DFT results

TiV27Co4 (space group I4/mmm)
functional: LDA
DOS near E_F (about ±0.4 eV): 1.387 states/eV per atom

tetragonal LaIr2GeP (space group P4/nmm, No. 129)
functional: r2SCAN
DOS near E_F (about ±0.4 eV): 0.492 states/eV per atom